First-principles data

crystal  symmetry  system  theory  result
In2Al2SbAs3  P-4m2  -0.75% uniaxial strain along [001]  SCAN0  calculated band gap 1.93 eV
Bi3Cd2Mg2K  R-3m  -  DFT (PBEsol)  formation energy -0.21 eV per atom
TaO  P4/nmm  -  MS2  electronic density of states near the Fermi level (within about 0.2 eV) 0.631 states/eV per atom; avg. Fermi velocity vF 3.865 10⁵ m/s
BiCu2CsCl6  R-3  [0001] axis strained by -3%, remaining dimensions unchanged  RS-DDH  calculated smallest direct gap 4.654 eV
NbTa3Sb4O4  P1  -  WC  electronic density of states near the Fermi level (within about 0.4 eV) 0.413 states/eV per atom
Sn2In7  P-31m  -  PET-OMat-S (machine-learned potential)  elastic tensor component C11 49.07 GPa; elastic tensor component C12 36.33 GPa; elastic tensor component C13 27.11 GPa; elastic tensor component C33 52.95 GPa; elastic tensor component C44 3.52 GPa
SnTi2GeO8  Cmmm  -  DFT (PBEsol)  formation energy -2.45 eV per atom
YB6  Pm-3m  -  rev-vdW-DF2  min. optical phonon freq. at Γ (imag. as negative) 115.1 cm⁻¹